Calculated properties

[HSE06] InBiV2O8 (space group I-4m2): harmonic mean of the directional hole effective masses = 1.292 m_e